{"compound": "amorphous oxide with a metal composition of In:Ga:Zn = 3:2:1", "system": "O atom (bonded to 2 Ga and 1 Zn; to 1 In, 2 Ga and 1 Zn without the defect; 3.04 Å from the defect) at interstitial H (charge -1; as a hydroxyl; nearest metals Ga at 2.4 Å, In at 2.8 Å, In at 3.0 Å, In at 3.2 Å and Ga at 3.2 Å)", "method": "r2SCAN meta-GGA", "remark": "such values missed their lab check; a learned potential made the glass; it may ionize in a larger cell; metals trap two of the electrons, and in HSE06 such forms are almost never as stable as charge +1; includes a lasting rearrangement of the glass", "quadrupole coupling C_Q of ¹⁷O [MHz]": -3.75, "field-gradient asymmetry η": 0.88}
{"compound": "baddeleyite (zirconium oxide)", "system": "Cl_{O}-Ge_{Zr} associate, charge 0, spin 1/2, on the O site with 3 Zr at a mean 2.09 Å, about C1 symmetry, nucleus: O with 3 Zr at 2.13 to 2.28 Å and 1 Ge at 2.16 Å, 2.16 Å from the atom with the most spin", "method": "r²SCAN on HSE06 geometries", "remark": "this charge is never the stable one", "quadrupole coupling eQVzz/h of ¹⁷O [MHz]": -2.17, "net spin on the atom (in its Voronoi cell) [electrons]": 0.106}
{"compound": "luzonite Ga3AlAs4", "space_group": "P-43m", "system": "W on Al's site, an ordered alloy, with the pure elements as reservoirs", "method": "rev-vdW-DF2 with HSE06 band edges", "remark": "not checked against measurements", "formation energy with Fermi level in mid gap [eV]": 3.92, "most stable charge with Fermi level in mid gap [e]": 1}
{"compound": "amorphous InGaO_x (In/Ga = 1/5)", "system": "O atom (bonded to 4 Ga; to 3 Ga without the defect; 3.81 Å from the defect) at an O vacancy holding two H (charge 0; as two H on metals; the missing O was bonded to 3 Ga; nearest metals Ga at 2.0 Å, Ga at 2.1 Å, Ga at 2.5 Å, Ga at 3.4 Å and In at 3.5 Å)", "method": "r2SCAN meta-GGA", "remark": "not checked against measurements; a learned potential made the glass; with the core hole its sign may differ", "initial-state O 1s binding-energy shift (relative to its element's mean in the defect-free film) [eV]": -0.23, "initial-state O 1s binding-energy shift (relative to the same atom without the defect) [eV]": 0.51}